compound	system	theory	remark	result
step in which adsorbed Ta(CH3)3Cl2 and adsorbed Al(CH3)2 react to give adsorbed Ta(CH3)3Cl and adsorbed Al(CH3)2Cl on Al-terminated Al3Ta(110)	-	RPBE//rev-vdW-DF2	this method puts whole depositions too far uphill; an adsorbed state has a lower form, perhaps behind a barrier	reaction energy at infinite separation of the adsorbed species -1.35 eV
gas-phase reaction AsH2Et → AsH3 + C2H4	-	transition-state theory on r2SCAN-D4//PBE0-D3(BJ)	not checked against measurements	log10 of the high-pressure-limit rate constant in s⁻¹ at 200 °C -13.4; log10 of the high-pressure-limit rate constant in s⁻¹ at 300 °C -8.7; log10 of the high-pressure-limit rate constant in s⁻¹ at 400 °C -5.3
ligand exchange between [B(OH)4]⁻ and H2O2 yielding [B(HO2)(OH)3]⁻ and H2O in aqueous solution	ligand, in any protonation state: peroxide	PBE0-D3(BJ)/SMD//B3LYP-D4 with no outer waters	not checked against measurements, and ωB97M-V/SMD's mean absolute error on binding constants is 8.1 log units	log10 equilibrium constant (25 °C) 2.9
a-InGaZnO (In:Ga:Zn = 3:2:1)	O atom (bonded to 4 In; 3.97 Å from the defect) at interstitial H (charge -1; as H on metal; nearest metals In at 1.9 Å, In at 1.9 Å, Zn at 2.7 Å, In at 3.2 Å and In at 3.3 Å)	DFT-r2SCAN	such values missed their lab check; a learned potential made the glass; usually not the lowest form at this charge	¹⁷O quadrupolar coupling constant C_Q -2.04 MHz; EFG tensor asymmetry 0.82